Simulation summary

At the r²SCAN+rVV10 level, TiO2 (rutile) (C2/c film, (111) orientation, in-plane lattice interpolated 50% from unstrained toward MoO2) (remark: not checked against measurements) shows a calculated energy gap of 2.30 eV. At the DFT-r2SCAN level, an O atom (bonded to 2 In and 1 Ga; 3.71 Å from the defect) at an O vacancy holding two H (charge +2; as one H on metal and a hydroxyl; the missing O was bonded to 3 In and 1 Zn; nearest metals Zn at 1.9 Å, In at 2.1 Å, In at 2.2 Å, In at 2.4 Å and In at 3.6 Å) in non-crystalline In–Ga–Zn oxide with [In]:[Ga]:[Zn] = 4:1:1 (remark: not checked against measurements; a learned potential made the glass; without the cell's charged background, about 0.2 eV higher per unit of positive charge; with the core hole its sign may differ) shows an initial-state contribution to the O 1s binding energy shift from the average over O atoms in the defect-free film of 0.53 eV and an initial-state ΔBE(O 1s) vs. the same atom without the defect of 0.51 eV.